DFT-r2SCAN predicts that SrInS2Cl [C2/m] has a ⟨ε∞⟩ of 4.257 and a directionally averaged long-wavelength refractive index of 2.063.